α-cristobalite SiO2(101) with 4.9 single silanols per nm², etch step (*O)3Si(OH) + H2O(g) + H2O(g) → (*O)2Si(OH)2 + *OH + H2O(g) (H2O breaking the Si-O back bond, with a second H2O as the proton's relay), 1.63 nm² cell | transition-state theory on ωB97M-V//r²SCAN+rVV10 (remark: r2SCAN+rVV10 missed its lab check on barriers; a higher saddle may lie on the way; the products lie above the transition state) | common logarithm of the elementary-step rate constant in s⁻¹ at 25 °C, referenced to the adsorbed state -16.2 | common logarithm of the elementary-step rate constant in s⁻¹ at 250 °C, referenced to the adsorbed state -4.0 | common logarithm of the elementary-step rate constant in s⁻¹ at 600 °C, referenced to the adsorbed state 2.4
otherwise clean Si(001)-2×1 under −1.5% in-plane strain, reaction H* + H* → H2(g) (recombinative desorption) at neighbouring atoms of two dimers in one row (Si-H and Si-H), 2.29 nm² cell | transition-state theory on rev-vdW-DF2//r²SCAN+rVV10 (remark: r2SCAN+rVV10 missed its lab check on barriers; a state with two lone dangling bonds may have a lower, spin-polarized form) | log10[k(400 °C)/s⁻¹] 1.0 | log10[k(600 °C)/s⁻¹] 3.9 | log10[k(800 °C)/s⁻¹] 5.7 | log10[k(1000 °C)/s⁻¹] 6.9
hydroxyl-covered α-Al₂O₃(0001) surface bearing 15.3 bridging OH groups nm⁻², reaction O-H* + ZrCl4 → O-ZrCl3* + HCl (first ligand exchange), 1.37 nm² cell | transition-state theory on HSE06-D3(BJ)//r²SCAN+rVV10 (remark: r2SCAN+rVV10 missed its lab check on barriers) | log k (base 10, s⁻¹) referenced to the adsorbed state, T = 100 °C -1.3 | log k (base 10, s⁻¹) referenced to the adsorbed state, T = 200 °C 1.8 | log k (base 10, s⁻¹) referenced to the adsorbed state, T = 300 °C 3.8 | log k (base 10, s⁻¹) referenced to the adsorbed state, T = 400 °C 5.2
H-covered Ge(100)-(2×1) at 1 ML (one H per dimer atom), reaction Ge-H* + Hf(NEtMe)4 → Ge-Hf(NEtMe)3* + HNEtMe (ligand exchange on a hydrogen-ended surface), 1.28 nm² cell | transition-state theory on r²SCAN+rVV10 (remark: not checked against measurements; a lower path may exist) | log k (base 10, s⁻¹) referenced to the adsorbed state, T = 100 °C 8.6 | log k (base 10, s⁻¹) referenced to the adsorbed state, T = 200 °C 9.4 | log k (base 10, s⁻¹) referenced to the adsorbed state, T = 300 °C 9.9 | log k (base 10, s⁻¹) referenced to the adsorbed state, T = 400 °C 10.3
F-covered Ru(0001) (1.0 F atoms per nm² on the terrace), etch step *RuOF + *F → RuOF2(g) (the Ru is an adatom, and takes F from the terrace), 1.01 nm² cell | transition-state theory on rev-vdW-DF2//r²SCAN+rVV10 (remark: not checked against measurements; its electronic state is in doubt; the products lie above the transition state) | lg(k/s⁻¹) for passage over the barrier at 25 °C 5.4 | lg(k/s⁻¹) for passage over the barrier at 250 °C 8.5 | lg(k/s⁻¹) for passage over the barrier at 600 °C 10.1
hydroxylated rutile SnO₂(110) with 4.7 terminal OH and 4.7 bridging OH per nm², reaction O-H* + O-InMe2* → (O)2InMe* + CH4 (later ligand exchange; following O-H* + InMe3 → O-InMe2* + CH4; the grafted In is bonded to one O and one OH of the surface), 1.29 nm² cell | transition-state theory on ωB97M-V//r²SCAN+rVV10 (remark: r2SCAN+rVV10 missed its lab check on barriers; sensitive to the slab's thickness) | log10[k(100 °C)/s⁻¹] -3.3 | log10[k(200 °C)/s⁻¹] 0.2 | log10[k(300 °C)/s⁻¹] 2.5 | log10[k(400 °C)/s⁻¹] 4.1
Pt(111) with 3.7 F per nm² on its terrace, etch step *PtF3 + *F → PtF4(g) (the Pt is an adatom, and takes F from the terrace), 1.07 nm² cell | transition-state theory on r²SCAN+rVV10 (remark: not checked against measurements; its electronic state is in doubt; the products lie above the transition state) | lg(k/s⁻¹) for passage over the barrier at 25 °C 2.0 | lg(k/s⁻¹) for passage over the barrier at 250 °C 6.8 | lg(k/s⁻¹) for passage over the barrier at 600 °C 9.3
otherwise clean Si(001)-(2×1) with a Ge top layer, reaction GeH2* → Ge* + H2(g) (elimination from an adsorbed fragment; the group's H leaves with one of its own H atoms) bridging neighbouring atoms of two dimers in one row (Ge and Ge), 2.36 nm² cell | transition-state theory on r²SCAN+rVV10 (remark: not checked against measurements; other bonds change too; the surface rearranged as it relaxed) | log10[k(400 °C)/s⁻¹] 4.9 | log10[k(600 °C)/s⁻¹] 6.9 | log10[k(800 °C)/s⁻¹] 8.1 | log10[k(1000 °C)/s⁻¹] 9.0
amorphous Si3N4 with 4.3 F and 4.3 NH per nm², etch step (*N)2SiF2 + HF(g) + NH3(g) → (*N)SiF3 + *NH + NH3(g) (HF breaking the Si-N back bond, with NH3 as the proton's relay; once the site has reacted with 1 HF), at the Si that starts bonded to F at 1.58, F at 1.58, N at 1.72 and N at 1.74 Å, whose 1.72 Å bond breaks, 1.16 nm² cell | transition-state theory on rev-vdW-DF2//r²SCAN+rVV10 (remark: r2SCAN+rVV10 missed its lab check on barriers; a higher saddle may lie on the way; a lower adsorbed state, with the proton already passed, may exist; its edge-sharing tetrahedra may be unusually reactive; one patch of a glass that a learned potential made; one site of one small amorphous model; the surface is metastable, as it has a lower form) | decadic logarithm of the barrier-crossing rate constant in s⁻¹ from the adsorbed state at 25 °C -1.2 | decadic logarithm of the barrier-crossing rate constant in s⁻¹ from the adsorbed state at 250 °C 4.5 | decadic logarithm of the barrier-crossing rate constant in s⁻¹ from the adsorbed state at 600 °C 7.5
HfF₄ (100), ligand transfer F* + Si(CH3)4 → CH3* + SiF(CH3)3, which hands CH3 to a top Hf atom (originally bonded to 6 F), 1.52 nm² cell | transition-state theory on r²SCAN+rVV10 (remark: this method missed its lab check on barriers) | common logarithm of the elementary-step rate constant in s⁻¹ at 150 °C, referenced to the adsorbed state -5.0 | common logarithm of the elementary-step rate constant in s⁻¹ at 250 °C, referenced to the adsorbed state -1.8 | common logarithm of the elementary-step rate constant in s⁻¹ at 350 °C, referenced to the adsorbed state 0.4
W(110) with 0.9 Cl per nm² on its terrace, etch step *WCl + *Cl → WCl2(g) (the W is an adatom, and takes Cl from the terrace), 1.13 nm² cell | transition-state theory on RPBE//r²SCAN+rVV10 (remark: not checked against measurements; a higher saddle may lie on the way; the products lie above the transition state) | lg(k/s⁻¹) for passage over the barrier at 25 °C -3.0 | lg(k/s⁻¹) for passage over the barrier at 250 °C 3.6 | lg(k/s⁻¹) for passage over the barrier at 600 °C 7.2
otherwise uncovered (10-10) surface of GaN, reaction CH3* + H* → CH4(g) (recombinative desorption) at two bonded surface atoms (Sc-CH3 and N-H), 1.32 nm² cell | transition-state theory on RPBE//r²SCAN+rVV10 (remark: r2SCAN+rVV10 missed its lab check on barriers) | log10[k(700 °C)/s⁻¹] 7.7 | log10[k(900 °C)/s⁻¹] 8.5 | log10[k(1100 °C)/s⁻¹] 9.0